Simulation summary

| formula | case | functional | remark | Gibbs free energy of the product complex relative to the separated reactants at 25 °C [kJ/mol] |
|---|---|---|---|---|
| the aqueous cleavage of the Ge-O bond of Ge(OH)3-OSiH3 (a cluster model of SiGe's oxide) by HF | no further explicit waters, etchant at 1 mol/L, associative path | LC-ωPBE-D3(BJ)/SMD//B3LYP-D4 | this method missed its lab check | 6.3 |
| HF attack on the Si-O bond of SiF2-O in the SiF2O(SiH2O)3 ring, a cluster model of SiO2, in water | 3 further explicit waters, etchant at 1 mol/L, associative path | ωB97M-V/C-PCM//B3LYP-D4 | this method missed its lab check | 31.7 |
| the aqueous cleavage of the Ga-P bond of Ga(OH)2(H2O)-PH2 (a cluster model of GaP) by acid hydrolysis with H3O⁺ | 1 further explicit water, etchant at 1 mol/L, hydrolysis | ωB97M-V/SMD//B3LYP-D4 | this method missed its lab check; includes the metal's uptake of water; the metal may hold too few waters; with so few waters the separated reactants lie too high, so the etchant seems too reactive | -19.9 |
| H3PO4-mediated Ge–O bond scission in the GeO2 model cluster Ge(OH)3-OGe(OH)3 in water | 3 further explicit waters, etchant at 1 mol/L, associative path | LC-ωPBE-D3(BJ)/SMD//B3LYP-D4 | this method missed its lab check | 11.3 |
| aqueous cleavage of the In-O bond of In(OH)2(H2O)-OZn(OH)(H2O)2 (a cluster model of an oxide of In, Ga, Zn or Sn, such as IGZO or ITO) by oxalic acid | 3 further explicit waters, etchant at 1 mol/L, a path on which the metal first binds the new group | PBE0-D3(BJ)/SMD//B3LYP-D4 | this method missed its lab check; a structure keeps a stray imaginary mode; includes the metal's uptake of water; the metal may hold too few waters; forms with a further bridge, which can be much lower, were left out | -82.2 |
| Si-O bond breaking by H2O in the water-solvated Si(OH)2F-OSi(OH)3 cluster model of SiO2 | 6 further explicit waters, in pure water, associative path | PBE0-D3(BJ)/SMD//B3LYP-D4 | this method missed its lab check | 3.9 |
| the aqueous cleavage of the Si-Ge bond of SiH2(GeH3)-GeH3 (a cluster model of SiGe) by OH⁻ | 1 further explicit water, etchant at 1 mol/L, associative path | ωB97M-V/SMD//B3LYP-D4 | this method missed its lab check; with so few waters the separated reactants lie too high, so the etchant seems too reactive | -70.1 |
| the aqueous cleavage of the Si-N bond of Si(OSiH3)(NH2)2-NHSiH3 (a cluster model of silicon oxynitride) by H2PO4⁻ | 3 further explicit waters, etchant at 1 mol/L, associative path | r2SCAN-D4/SMD//B3LYP-D4 | this method missed its lab check | -29.6 |
| water attack on the Si–O bond in SiF3–OGe(OH)3, aided by H3PO4, in aqueous solution, a cluster representing oxide on SiGe | 3 further explicit waters, etchant at 1 mol/L, associative path | ωB97M-V/SMD//B3LYP-D4 | this method missed its lab check | 26.6 |
| the aqueous cleavage of the Si-Si bond of SiH2(NH2)-SiH3 (a cluster model of silicon-rich nitride) by HF | 3 further explicit waters, etchant at 1 mol/L, associative path | LC-ωPBE-D3(BJ)/SMD//B3LYP-D4 | this method missed its lab check | -133.7 |
| aqueous cleavage of the Sn-O bond of Sn(OH)3-OGa(OH)2(H2O) (a cluster model of an oxide of In, Ga, Zn or Sn, such as IGZO or ITO) by H2O2 (keeping its O-O bond) | 3 further explicit waters, etchant at 1 mol/L, a path on which the metal first binds the new group | ωB97M-V/SMD//B3LYP-D4 | this method missed its lab check; includes the metal's uptake of water; the metal may hold too few waters; forms with a further bridge, which can be much lower, were left out | -43.1 |
| HF-mediated Si–O bond scission in the SiO2 model cluster Si(OH)2F-OSi(OH)3 in water | 2 further explicit waters, etchant at 1 mol/L, associative path | ωB97M-V/C-PCM//B3LYP-D4 | this method missed its lab check | 16.8 |
| aqueous reaction of H3PO4 with TiF3-NH2 (a model cluster for the oxidised surface of titanium nitride) that breaks the Ti–N bond | 3 further explicit waters, etchant at 1 mol/L, a path on which the metal first binds the new group | ωB97M-V/C-PCM//B3LYP-D4 | this method missed its lab check; includes the metal's uptake of water; the metal may hold too few waters | -147.9 |
| NH2O⁻-induced Si–Si cleavage of SiH2(OH)-SiH3 in water (cluster model for Si) | 3 further explicit waters, etchant at 1 mol/L, associative path | ωB97M-V/SMD//B3LYP-D4 | this method missed its lab check | -110.6 |
| the aqueous cleavage of the Si-O bond of Si(CH3)(OH)2-OSi(OH)3 (a cluster model of a low-k organosilicate) by H3PO4 with H3O⁺ | 3 further explicit waters, etchant at 1 mol/L, its parts already together, associative path | PBE0-D3(BJ)/SMD//B3LYP-D4 | this method missed its lab check | 21.2 |
| HF/H3PO4-induced Si–O scission in Si(OSiH3)(OH)2-OSiH3 (a cluster mimicking SiO2) in aqueous medium | 3 further explicit waters, etchant at 1 mol/L, its parts already together, associative path | PBE0-D3(BJ)/SMD//B3LYP-D4 | this method missed its lab check | 10.5 |